compound & space group & system & method & remark & result \\
\hline
In₄Ti₅ & I4/mmm, No. 139 & (110) facet, 7.1 Å thick & DFT-HSE06 & - & work function 4.38 eV \\
Rh₄YSr₂Sb₃ & P-4m2, No. 115 & neutral strontium vacancy, 30-atom simulation cell & DFT-r2SCAN & doubtful: the average over energy may be far from the value at the Fermi level itself, and can even change the other way & density of states N(E) averaged over approximately E_F ± 0.4 eV 0.625 states/eV per atom \\
NbTi₃ZrN₅ & R3m, No. 160 & - & DFT-PBEsol & - & density of states N(E) averaged over approximately E_F ± 0.4 eV 0.402 states/eV per atom \\
TiAg4 & I4/m & (100) surface, 12.8 Å film & r2SCAN+SOC & doubtful: it includes the strain energy of another functional's geometry & γ_surf 1.64 J m-2 \\